Compound, Symmetry, Case, Theory, Result
CHgTa2, P-3m1, -, PBEsol, formation energy per atom -0.44 eV/atom
GaMg2Pt, Fm-3m, -, r²SCAN, B_0 91 GPa
Ba4Sb2Te, Pbam, -, r²SCAN+rVV10, volume 45.5 Å³/atom
TiIr2, Cmmm, -, r²SCAN, volume 14.5 Å³/atom
GePd3Sn2(010) surface, P21/c, -, RPBE, DFT (RPBE) adsorption energy for C* 3.81 eV; RPBE E_ad(CH3) 0.51 eV; relative adsorption energy E_ad(C) − E_ad(CH3) at the RPBE level 3.31 eV
Ca3Pd4Sn13, Pm-3n, slab: large, r²SCAN, DFT-r2SCAN CO adsorption energy -0.92 eV
KRh5P3, Cmcm, -, r²SCAN, magnetic moment 0.00 μB per atom
Co18Cu3Pt6Si, P-3m1, -, r²SCAN, B_0 218 GPa
AsHgSb, R3m, -, r²SCAN+rVV10, B_0 19 GPa
F3HgK, R3c, -, r²SCAN, B_0 48 GPa
KBeAlTe3, C2/c, -, r²SCAN+rVV10, density ρ 4.14 g/cm3; energy above the lowest-energy combination of other phases 23 meV/atom; E_coh 3.44 eV/atom
C3NTi4, I4/mmm, -, r²SCAN, magnetic moment 0.00 μB per atom
Pd2PtTi2, Cmcm, -, r²SCAN, magnetic moment 0.00 μB per atom
AgCu6O8, Pmn21, -, r²SCAN, B_0 99 GPa
MnTa3S6, P63/mcm, (0001) surface, r²SCAN+rVV10, WF 3.94 eV
cubic antiperovskite AsMg3N, -, -, HSE06, computed smallest direct gap 2.31 eV; computed electronic band gap E_g with SOC included 2.23 eV